- ordered InP0.8As0.2 (space group I-4): PET-OMat-S (machine-learned potential) volume 27.1 Å3/atom
- InYSn2 (space group P4/mmm): r2SCAN-L volume 25.7 Å3/atom
- Mg-Al-Sn compound Mg2AlSn (space group I4/mmm): HSE DOS within ~0.2 eV of EF 0.367 states/eV per atom, average Fermi velocity 13.58 10⁵ m/s, Hill-averaged shear modulus GH 19.83 GPa, E_VRH 52.63 GPa, elastic tensor component C11 69.79 GPa, elastic tensor component C12 37.14 GPa
- titanium niobium nitride (TiNbN2) (space group Pmm2): r2SCAN+SOC DOS within ~0.2 eV of EF 0.586 states/eV per atom, average Fermi velocity 2.865 10⁵ m/s
- barium calcium hydride (Ba2CaH6) (space group P-3m1): HSE computed Eg^dir 3.445 eV
- cesium aluminum chloride (Cs2AlCl5) (space group I4mm): HSE computed Eg^dir 5.639 eV
- beryllium magnesium cadmium telluride (BeMgCd2Te4) (space group P-42m): r²SCAN volume 31.4 Å3/atom
- nitrate of potash (space group R32): HSE06+BSE Eb (lowest direct exciton) 5.044 eV
- ordered GeS0.125Se0.375Te0.5 (space group R-3m): GGA-PBEsol Hill-averaged shear modulus GH 41.44 GPa, E_VRH 101.2 GPa, elastic tensor component C11 114.2 GPa, elastic tensor component C12 28.02 GPa, elastic tensor component C13 42.27 GPa, elastic tensor component C33 91.87 GPa
- zinc blende copper(II) oxide, uniaxial [110] strain of -2.4%: GGA-PBEsol DOS within ~0.2 eV of EF 1.157 states/eV per atom, average Fermi velocity 2.813 10⁵ m/s, strain energy 0.968 meV/atom, applied uniaxial stress (σ > 0 for tension) -1.214 GPa
- AlIn2SbAs2 (space group Cm): M06-SX computed Eg^dir 0.910 eV
- calcium copper nickel phosphide (CaCuNiP2) (space group I-4m2): PET-OMat-S (machine-learned potential) elastic tensor component C44 76.34 GPa, VRH Poisson's ratio 0.255, polycrystalline longitudinal sound velocity 6.159 km s⁻¹, polycrystalline transverse sound velocity 3.534 km s⁻¹, Debye temperature from elastic constants 475.3 K
- MgCaSi2P4 (space group I-4): PET-OMat-S (machine-learned potential) volume 21.5 Å3/atom
- V2GeN (space group P6_3/mmc): PET-OMat-S (machine-learned potential) compression modulus 177 GPa
- ScSbCr2O6 (space group R3): HSE (remark: not the ground state) largest local magnetic moment (spin contribution) 2.601 Bohr magnetons
- NbHf3C4 (space group Pmmm): SCAN (remark: doubtful: it includes the strain energy of another functional's geometry) formation enthalpy -1.00 eV per atom
- TiGeO4 (space group I-4m2): AM05 formation enthalpy -2.27 eV per atom
- molybdenum vanadium selenide (MoVSe4) (space group P-6m2): rVV10 lowest zone-center optical phonon frequency (negative if imaginary) 23.01 1/cm
- La-Zn compound La3Zn2 (space group I4/mmm): optB88-vdW DOS within ~0.2 eV of EF 1.041 states/eV per atom
- ilmenite LN, (0001) plane strained biaxially by +1%, remaining dimensions unchanged: GGA-PBEsol static relative permittivity 24.4 [expt.: unstrained LiNbO3 (R3c): static permittivity = 28 (single crystal, 298 K, component along modulating field)]
- Zn4O3S (space group I-42m), at 12 GPa: DD-r2SCANH computed Eg^dir 3.196 eV
- TaNbBi2 (space group Pmm2), -1% biaxial strain in the (010) plane: GGA-PBEsol strain energy 1.849 meV/atom, direction-averaged in-plane stress σip (positive for tension) -1.286 GPa
- Zr-Au-Ga compound ZrAuGa2 (space group P4/mmm), external pressure of 1.5 GPa: HISS volume 17.2 Å3/atom
- Te2P2Se (space group R-3m), on the lattice of Te2As2Se: r2SCANh computed Eg^dir 0.997 eV